| Formula | Space group | Case | Functional | Remark | Result |
|---|---|---|---|---|---|
| Si2GeSn | Cm | uniaxially strained by -1.5% along [010] | r2SCAN+SOC | doubtful: the gap is so narrow that the bands may be crossed or inverted | computed E_gap 0.1 eV |
| Cd3Zn2STe4 | Cm | - | HSE06 hybrid DFT | without LO-TO splitting | highest optical phonon frequency at Γ 280 cm^-1 |